## ZnIn2SnO6 (R3)
DFT-PBEsol results
photon energy at which the absorption coefficient reaches 10 μm⁻¹: 2.979 eV
reflectance (589 nm): 17.29 %
index of refraction n for 589 nm light: 2.406
imaginary refractive index (589 nm): 0.189
index of refraction n for 193 nm light: 2.093
imaginary refractive index (193 nm): 0.824

## Al1 Ga1 Se2 (No. 187), -2% biaxial strain in the (0001) plane
rev-vdW-DF2 results
photon energy at which the absorption coefficient reaches 10 μm⁻¹: 2.732 eV
reflectance (589 nm): 28.42 %
index of refraction n for 589 nm light: 3.283
imaginary refractive index (589 nm): 0.048
index of refraction n for 193 nm light: 1.936
imaginary refractive index (193 nm): 2.499

## cinnabar CdTe
DFT (r2SCAN) results
photon energy at which the absorption coefficient reaches 10 μm⁻¹: 2.393 eV
reflectance (589 nm): 33.60 %
index of refraction n for 589 nm light: 3.740
imaginary refractive index (589 nm): 0.254
index of refraction n for 193 nm light: 1.191
imaginary refractive index (193 nm): 2.039
lab value: CdTe (F-43m): refractive index 2.67 (infrared)

## F3 In2 P3 Sc2 (No. 5)
GW (G₀W₀@r2SCAN) results
photon energy at which the absorption coefficient reaches 10 μm⁻¹: 2.365 eV
reflectance (589 nm): 28.05 %
index of refraction n for 589 nm light: 3.235
imaginary refractive index (589 nm): 0.219
index of refraction n for 193 nm light: 1.492
imaginary refractive index (193 nm): 1.661

## K1 Nb1 O3 (No. 221), +1% uniaxial strain along [001]
rMGGAC results
photon energy at which the absorption coefficient reaches 10 μm⁻¹: 2.970 eV
reflectance (589 nm): 18.79 %
index of refraction n for 589 nm light: 2.530
imaginary refractive index (589 nm): 0.000
index of refraction n for 193 nm light: 0.781
imaginary refractive index (193 nm): 0.460
lab value: unstrained K1 Nb1 O3 (amorphous): refractive index 2.119 (barrier layer amorphised by He ion implantation, waveguide mode profiling)

## Cs2 F6 K1 Sb1 (No. 225)
DFT-PBEsol results
photon energy at which the absorption coefficient reaches 10 μm⁻¹: 4.166 eV
reflectance (589 nm): 7.042 %
index of refraction n for 589 nm light: 1.722
imaginary refractive index (589 nm): 0.000
index of refraction n for 193 nm light: 1.730
imaginary refractive index (193 nm): 0.007

## As1 B4 Bi1 Sb2 (No. 38), +0.8% biaxial strain in the (001) plane
DFT (LDA) results
photon energy at which the absorption coefficient reaches 10 μm⁻¹: 2.470 eV
reflectance (589 nm): 37.54 %
index of refraction n for 589 nm light: 4.162
imaginary refractive index (589 nm): 0.102
index of refraction n for 193 nm light: 1.385
imaginary refractive index (193 nm): 3.169

## Au2 Cd1 Se4 Si1 (No. 31)
r2SCAN+D4 results
photon energy at which the absorption coefficient reaches 10 μm⁻¹: 2.529 eV
reflectance (589 nm): 28.04 %
index of refraction n for 589 nm light: 3.242
imaginary refractive index (589 nm): 0.162
index of refraction n for 193 nm light: 1.878
imaginary refractive index (193 nm): 1.845

## Bi1 Mg1 N4 Sb1 Zn1 (No. 7), -1% biaxial strain in the (001) plane
DFT-PBEsol results
photon energy at which the absorption coefficient reaches 10 μm⁻¹: 1.619 eV
reflectance (589 nm): 33.16 %
index of refraction n for 589 nm light: 2.980
imaginary refractive index (589 nm): 1.411
index of refraction n for 193 nm light: 2.103
imaginary refractive index (193 nm): 1.655

## Cs6 Nb1 Po8 Ta1 (No. 215)
DFT-PBEsol results
photon energy at which the absorption coefficient reaches 10 μm⁻¹: 1.630 eV
reflectance (589 nm): 27.35 %
index of refraction n for 589 nm light: 2.894
imaginary refractive index (589 nm): 0.878
index of refraction n for 193 nm light: 1.292
imaginary refractive index (193 nm): 1.303

## C1 Si1 (No. 156), +0.75% shear strain between [11-20] and [0001]
DFT-PBEsol results
photon energy at which the absorption coefficient reaches 10 μm⁻¹: 4.485 eV
reflectance (589 nm): 23.00 %
index of refraction n for 589 nm light: 2.843
imaginary refractive index (589 nm): 0.000
index of refraction n for 193 nm light: 4.027
imaginary refractive index (193 nm): 2.064
lab value: unstrained C1 Si1 (phase not stated): refractive index 2.67 (at 589 nm)

## pyrite-type GeN2
hybrid DFT (HSE06) results
photon energy at which the absorption coefficient reaches 10 μm⁻¹: 5.120 eV
reflectance (589 nm): 17.18 %
index of refraction n for 589 nm light: 2.416
imaginary refractive index (589 nm): 0.000
index of refraction n for 193 nm light: 3.069
imaginary refractive index (193 nm): 0.386

## Hf1 O2 (No. 205)
hybrid DFT (HSE06) results
photon energy at which the absorption coefficient reaches 10 μm⁻¹: 6.494 eV
reflectance (589 nm): 12.80 %
index of refraction n for 589 nm light: 2.114
imaginary refractive index (589 nm): 0.000
index of refraction n for 193 nm light: 3.098
imaginary refractive index (193 nm): 0.066
lab value: Hf1 O2 (phase not stated): refractive index 2.08 (at 480 nm)

## beta-CsSnBr3, on the lattice of CsPbBr3
DFT (r2SCAN) results
photon energy at which the absorption coefficient reaches 10 μm⁻¹: 2.260 eV
reflectance (589 nm): 19.31 %
index of refraction n for 589 nm light: 2.482
imaginary refractive index (589 nm): 0.423
index of refraction n for 193 nm light: 1.512
imaginary refractive index (193 nm): 0.514

## KNaZnCdSbP (P3m1)
DFT-PBEsol results
photon energy at which the absorption coefficient reaches 10 μm⁻¹: 1.498 eV
reflectance (589 nm): 40.64 %
index of refraction n for 589 nm light: 4.148
imaginary refractive index (589 nm): 1.204
index of refraction n for 193 nm light: 1.281
imaginary refractive index (193 nm): 1.836

## C2 Hf1 Si1 (No. 160)
DFT-PBEsol results
photon energy at which the absorption coefficient reaches 10 μm⁻¹: 1.641 eV
reflectance (589 nm): 36.88 %
index of refraction n for 589 nm light: 3.825
imaginary refractive index (589 nm): 0.981
index of refraction n for 193 nm light: 2.236
imaginary refractive index (193 nm): 2.160